r2SCAN+rVV10 predicts that GaEt3 adsorbed on bare TiN(100) (molecular adsorption, coverage 0.86 nm⁻²) has a shortest C_ads–Ti_surf bond distance of 2.72 Å, a shortest H_ads–Ti_surf bond distance of 2.20 Å, a shortest Ga_ads–N_surf bond distance of 2.11 Å and a largest Δd(Ga-C) on adsorption of 0.068 Å.